We ran r2SCAN on S_i migration in dititanium nitride (Ti2N) (P42/mnm) (kick-out ground state S_N, highest-energy saddle point along [001], nearest neighbours of S: 8 Ti, 4 N) and found that its lower vibrational energy ħω of S perpendicular to the migration path (host atoms fixed) is 58 meV and its higher vibrational energy ħω of S perpendicular to the migration path (host atoms fixed) is 58 meV.
When a S_i center in dinickel silicide (Ni2Si) (Pnma) (another low-lying configuration, sulfur surrounded by 5 nickel and 2 silicon atoms, 1.54 Å from the nearest silicon position in the pristine host) is calculated with r2SCAN, the energy quantum of the softest of the three localised sulfur vibrations with the host held fixed is 45 meV, the second-lowest of the three local vibrational mode energies of S (host atoms fixed) is 47 meV and the energy of the highest of the three local vibrational modes of S in a frozen host lattice is 54 meV.
We ran r2SCAN on interstitial S in VSi2 (P6222) (most stable site, S next to 4 Si and 4 V) and found that its energy quantum of the softest of the three localised sulfur vibrations with the host held fixed is 40 meV, its second-lowest of the three local vibrational mode energies of S (host atoms fixed) is 41 meV and its energy of the highest of the three local vibrational modes of S in a frozen host lattice is 47 meV.